{"compound": "Sn3SiGe4", "space_group": "Amm2", "method": "vdW-DF-cx", "density of states within about 0.4 eV of the Fermi energy [states/eV per atom]": 0.110}
{"compound": "Bi₂AuY", "space_group": "C2/m", "system": "platinum incorporated on the gold sublattice (Pt_{Au}), 1 of 8 replaced", "method": "r2SCAN", "density of states within about 0.4 eV of the Fermi energy [states/eV per atom]": 0.417}
{"compound": "Ni₄Ti₂ZrHfSi₄", "space_group": "Cm", "method": "optPBE-vdW", "density of states within about 0.4 eV of the Fermi energy [states/eV per atom]": 0.722, "energy of mixing ΔE_mix (reference states: HfTiNi₂Si₂ and ZrTiNi₂Si₂, both in space group Amm2) [meV atom⁻¹]": 0.463}
{"compound": "Hf₂YBa₃O₉", "space_group": "P3̄m1", "system": "neutral barium vacancy defect (Vac_{Ba}) (site 2 of 2), calculated in a cell of 30 atoms", "method": "MVS", "density of states within about 0.4 eV of the Fermi energy [states/eV per atom]": 0.827}